First-principles data

Calculations on eta-Hf3N2 (R-3m) with DFT-LDA yield a cell volume per atom of 13.3 Å3/atom.

Calculations on AgLiO₂ (Pmna, #53) with HSE12s+SOC yield a calculated band gap of 2.69 eV.

With DFT (PBEsol), we obtain for PtNiRh₁₀ (I4/mmm, #139) an incompressibility of 287 GPa.

With r2SCAN+D3(BJ)-ATM+SOC, we obtain for SnAlAgS₄ (I4̄, #82) (on the lattice of AgAlSnSe4) a calculated direct gap Eg,dir of 1.940 eV.

With r2SCAN meta-GGA, we obtain for Mg2Cd3S5 (R-3m) (-2% biaxial strain in the (10-10) plane) a cell volume per atom of 18.8 Å3/atom.

Experiment gives HfSe2 (P-3m1) a band gap of 1.13 eV (n-type). Calculations on 1T-hafnium diselenide (P3̄m1, #164) (+2% uniaxial strain along [0001]) with HSE06+D3(BJ) yield a calculated band gap of 1.15 eV.

With DFT (PBEsol), we obtain for ScNiCuZn (F-43m) an incompressibility of 127 GPa.

With LAK, we obtain for PbSi₃Ge₄ (R3m, #160) (-2.25% biaxial strain in the (0001) plane, other dimensions held) a density of states N(E) averaged over approximately EF ± 0.2 eV of 0.133 states/eV per atom.